When D022 NbGa3 ((001) in-plane biaxial strain of +0.75%) is calculated with GGA-PBE, the electronic density of states near the Fermi level (within about 0.2 eV) is 0.167 states/eV per atom, the ⟨v_F⟩ is 3.306 10⁵ m/s, the total energy per atom referenced to zero strain is 1.756 meV/atom and the mean in-plane stress σ_∥ (positive = tensile) is 2.228 GPa.

When YAl2 (Fd-3m) is calculated with WC, the electronic density of states near the Fermi level (within about 0.2 eV) is 0.595 states/eV per atom.

We ran GGA-PBE on TiTaCN (P4/mmm) and found that its electronic density of states near the Fermi level (within about 0.2 eV) is 0.356 states/eV per atom and its ⟨v_F⟩ is 7.686 10⁵ m/s.

We ran PBE+SOC on alpha-Sn and found that its electronic density of states near the Fermi level (within about 0.2 eV) is 0.068 states/eV per atom.